HSE06 predicts that NbWSe4 in Cm (remark: doubtful: it includes the strain energy of another functional's geometry) has an E_f of -0.66 eV atom⁻¹.
LDA gives MgHf2Pd3 in P4/mmm an E_f of -0.69 eV atom⁻¹.
rVV10 predicts that CoSi2 (cobalt disilicide) in P4/mmm has a minimum optical phonon frequency ω_min at the Γ point (imaginary modes negative) of 209.3 cm⁻¹.
HSE06+D3(BJ) predicts that CoAsO4 in C2/m (at 4 GPa) has a computed lowest direct bandgap of 4.627 eV.
PET-MAD-S 1.6+D3(BJ) (machine-learned potential) predicts that alpha-silver aluminium oxide (-0.8% (0001) biaxial strain) has a strain energy of 1.740 meV/atom and an average of the two in-plane principal stresses (tension taken as positive) of -3.280 GPa.
HISS+SOC gives BaNiO3 (barium nickel trioxide) in P6_3mc (+2.4% uniaxial deformation along [1-100]) a computed lowest direct bandgap of 3.700 eV.
MACE-MPA-0 (machine-learned potential) predicts that Y2CuZnAs2O2 in P-4m2 (+1.6% (110) biaxial strain) has a minimum optical phonon frequency ω_min at the Γ point (imaginary modes negative) of 50.09 cm⁻¹.
r2SCAN predicts that Li2BaSnO4 in I-42m has a minimum optical phonon frequency ω_min at the Γ point (imaginary modes negative) of 131.0 cm⁻¹.
SCAN+rVV10 predicts that SiO2 (silicon(IV) oxide) in P2_1 (at 4 GPa) has a computed bandgap of 6.47 eV. When SiO2 (amorphous, fused silica) at ambient pressure is measured, the band gap is 9.0 eV (298 K).
PBEsol gives VTaC2 in R-3m an ab-plane ρ × λ of 8.460 10⁻¹⁶ Ω m² and a ρλ along the c-axis of 11.19 10⁻¹⁶ Ω m².
PBEsol predicts that MgAg2Al2 in C2/m (at 1.5 GPa) has a N(E) within ~0.2 eV of EF of 0.258 states/eV per atom.
r2SCAN gives RbKBaSrCl6 in R3 (remark: without LO-TO splitting) an ω_max(Γ) of 222 cm⁻¹.
r²SCAN+SOC gives WPt2 in Immm a N(E) within ~0.2 eV of EF of 0.533 states/eV per atom and a Fermi velocity averaged over the Fermi surface of 5.544 10⁵ m/s.
PBEsol+DMFT predicts that epsilon-dititanium nitride in P4_2/mnm (-3% (110) biaxial strain) has a highest long-lived on-site d-electron moment in the paramagnetic (PM) phase of 0.060 μB, a highest instantaneous on-site magnetic moment of the d electrons of 1.568 μB and a quasiparticle mass enhancement factor m*/mb of 1.170.
PET-OMAD-S (machine-learned potential) gives In3P2As in P3m1 a directionally averaged lattice thermal conductivity κL at 300 K of 26.53 W/m·K, a lattice contribution to the thermal conductivity normal to the c axis at 300 K of 27.18 W/m·K, a lattice thermal conductivity κL along c at 300 K of 25.23 W/m·K and a mean phonon thermal conductivity κph at 300 K, excluding phonon-isotope scattering of 26.61 W/m·K.
PBEsol predicts that TaNbBi2 in Pmm2 (+2% (010) biaxial strain, out-of-plane dimension fixed) (remark: without LO-TO splitting) has an ω_max(Γ) of 199 cm⁻¹.
HSE06 gives ZrHf2SSe5 in P3m1 (-1.5% strain along the [11-20] axis, no transverse cell relaxation) a computed lowest direct bandgap of 1.533 eV.
LDA predicts that Mn (elemental manganese) in R-3m (at 15 GPa) has a N(E) within ~0.2 eV of EF of 1.278 states/eV per atom and a Fermi velocity averaged over the Fermi surface of 3.221 10⁵ m/s.
r²SCAN+rVV10 predicts that CrFe4Cu in F-43m has a mean atomic volume of 12.9 Å³ per atom.
revPBE0 gives Mg3Zn3S2Se4 in Cm (+2% strain along the [010] axis, no transverse cell relaxation) a computed bandgap of 3.70 eV.
r²SCAN+SOC predicts that Fr3CsBr4Cl4 in Amm2 (remark: doubtful: it includes the strain energy of another functional's geometry) has an E_f of -1.56 eV atom⁻¹.
v2-sregTM predicts that CaCu4In in F-43m (+0.75% uniaxial strain along [001]) has a N(E) within ~0.2 eV of EF of 0.470 states/eV per atom.
PET-OMat-S (machine-learned potential) gives SiCN2 in Pmn2_1 a S-wave velocity of the polycrystalline material of 7.235 km s⁻¹ and a ΘD (elastic) of 1140 K.
PBEsol gives SrCd2Ga2 in I4/mmm a ρλ along the c-axis of 11.24 10⁻¹⁶ Ω m².